Formula & Space group & System & Method & Remark & Result \\
\hline
gaseous SiCl3(NEtMe) & - & name: trichloro(ethylmethylamino)silane & CCSD(T)//ωB97X-D3(BJ) & not checked against measurements & vertical IP 9.14 eV; adiabatic ionisation energy 8.54 eV; electron affinity E(optimized neutral) − E(optimized anion) 0.13 eV; E(neutral) − E(anion) at the anion's equilibrium geometry 2.34 eV \\
OsAl & #221 & suspended 0.45 nm diameter [110]-oriented nanowire, 5-atom Al$_{3}$Os$_{2}$ repeat unit & RPBE on rescaled r²SCAN geometries & partly reconstructed from the ideal cut & maximum atomic magnetic moment 0.18 μB; minimum atomic magnetic moment m$_{min}$ (negative when opposite to the largest moment) 0.01 μB; net magnetic moment per 5-atom cell (sum of atomic moments) 0.29 μB \\
Sb substituted at the W position in non-crystalline WSi$_{2}$ & - & averaged over sites & r2SCAN & not checked against measurements; a learned potential made the glass; some hops differ from the host atom's; sites were chosen for an easy hop of the host's atom & binding energy with an adjacent tungsten vacancy, positive when binding is favorable 1.10 eV; ΔE$_{a}$ vs W self-diffusion, vacancy hop (barrier difference − binding) -2.22 eV \\
amorphous phase of In-Ga-Zn-O with 1:4:1 cation stoichiometry & - & mean spectrum of 8 random O atoms, defect-free quenched configuration #3, spectral broadening 1 eV, measured ZnO peak used as the energy calibration standard & LAK with a full core hole on r²SCAN geometries & not checked against measurements; a learned potential made the glass & O K-edge σ$_{abs}$ at peak 1 of 2 0.98 Mb; oxygen K-edge photoabsorption cross section at peak 2 of 2 0.74 Mb \\
aniline adsorbed on graphite(0001) & - & coverage 0.77 per nm², intact & r²SCAN+rVV10 & - & Bader net charge on the adsorbed molecule or its fragments 0.02 e; adsorption-induced work function change 0.25 eV \\
(110)-oriented NiF$_{2}$ surface & - & reaction Ni(NH3)2* + 2 F* → Ni vacancy + NiF2(NH3)2(g) at a top Ni atom (originally bonded to 5 F), 1.20 nm² surface cell & r²SCAN+rVV10 & not checked against measurements; a structure isn't fully relaxed; another spin state is close in energy & energy to desorb the etch product 5.11 eV \\
HCOOH* → COOH* + H* over Mo(110) carrying 1.1 PhMe/nm² & - & surface cell area 1.75 nm² & harmonic transition-state theory on RPBE//rev-vdW-DF2 & the barrier may be too high, as the path starts above the reactants' lowest state; any barrier to entering the layer is left out & log₁₀ of the reaction probability per gas-surface collision at 300 °C, without blocking by the layer -0.3 \\
amorphous ternary oxide containing gallium and zinc in a mole ratio of 5 to 1 & - & O atom (bonded to 3 Ga; to 4 Ga without the defect; 3.02 Å from the defect) at an O vacancy (charge 0; the missing O was bonded to 3 Ga and 1 Zn; nearest metals Ga at 1.4 Å, Ga at 1.8 Å, Zn at 2.6 Å, Ga at 2.8 Å and Ga at 3.5 Å) & r2SCAN & not checked against measurements; a learned potential made the glass; includes a lasting rearrangement of the glass; with the core hole its sign may differ & O 1s binding energy shift without final-state effects, relative to the O average in the defect-free film -0.01 eV; defect-induced initial-state shift in the O 1s binding energy of the same atom 0.21 eV \\
TaB2 & P6/mmm & Pd migration by the interstitial mechanism & r2SCAN & - & m_Pd, lowest-energy state 0 μB; defect relaxation volume in the ground state 24.8 Å3; shortest Pd–B interatomic distance in the most stable configuration 2.00 Å \\
gas-phase protolysis Ir(acac)(cod) + HN(CH3)2 → Ir(N(CH3)2)(cod) + Hacac & - & Hacac: acetylacetone (enol), acac: acetylacetonate, cod: 1,5-cyclooctadiene & ωB97X-D3(BJ) & - & interatomic distance R(Ir-N) of the newly created bond in the first product 1.94 Å; Mayer bond order of the new Ir-N bond in the first product 0.84; first product's Hirshfeld charge on iridium 0.25 e; d(H–O) of the new bond in the second product 1.01 Å; Mayer bond order (MBO) of the newly formed H–O bond in the second product 0.86 \\
gaseous MoMeCl3 & - & name: trichloro(methyl)molybdenum & G0W0@ωB97X-D3(BJ)//ωB97X-D3(BJ) & not checked against measurements & BE of occupied level 13 (levels counted from the highest, degeneracies grouped) 24.8 eV \\
pristine copper (100) substrate & - & C atom (in C5MoO5; bonded to O and Mo, and to Cu of the surface; one of 4 alike) of reacted Mo(CO)6 (split into C5MoO5 (on Cu) and CO (on Cu)), coverage 0.99 × 10¹⁴ cm⁻² & r²SCAN ΔSCF on r²SCAN+rVV10 geometries & its lab check passed, but had no case like this; other products may be lower & C 1s core-level binding energy relative to E$_{F}$ (calibrated against one experimental peak) 285.97 eV \\
the aqueous cleavage of the Si-O bond of SiF3-OAl(OH)3⁻ (a cluster model of a silicate of Al) by HF & - & 3 further explicit waters, etchant at 1 mol/L, an alternative to the lowest path found, associative path & r²SCAN-D4/SMD//B3LYP-D4 & this method missed its lab check; the metal has fewer neighbors than in many solids, so may react far more easily than its film; the metal may hold too few waters; forms with a further bridge, which can be much lower, were left out & ΔG‡(25 °C, largest rise from reactants or any earlier minimum) 34.6 kJ mol⁻¹ \\
monoclinic hafnium(IV) oxide & - & fluorine-scandium pair (F$_{O}$–Sc$_{Hf}$), charge 0, on the O site with 3 Hf at 2.04 to 2.14 Å, atom: F with 2 Hf at 2.13 to 2.25 Å, 1 Sc at 2.19 Å and 4 O at 2.52 to 2.76 Å, part of the defect & r²SCAN ΔSCF & such values missed their lab check, which had only other elements & F 1s core-level binding energy shift relative to substitutional F on the O site in charge state +1 -0.53 eV; initial-state F 1s binding-energy shift with respect to the F_O defect with charge +1 -0.53 eV; final-state contribution to the F 1s core-level shift relative to F on the O site in charge state +1 0.00 eV \\
ZnO (P63mc) with As on 1.39% of the Zn sites (5.9×10²⁰ cm⁻³) & - & periodic array of neutral dopants, at the undoped r2SCAN lattice, site symmetry m, no spin-orbit coupling & r2SCAN & the same calculation in HSE06 missed its lab check; another form is close in energy, and other methods may prefer it & optical effective mass along the c axis (undoped host, rigid bands, same electron concentration) 0.385 m0; optical effective mass perpendicular to the c axis (undoped host, rigid bands, same electron concentration) 0.401 m0 \\
wurtzite Al0.67Sc0.33N with Ca on 2.08% of the cation sites and Si on 2.08% of the cation sites & - & stress-free, one quasi-random Al30Sc16SiCaN48 cell, lowest unconstrained path found for polarization reversal in 48 formula units & HSE06 on r²SCAN+rVV10 geometries & - & calculated band-gap energy (at the transition state) 4.10 eV \\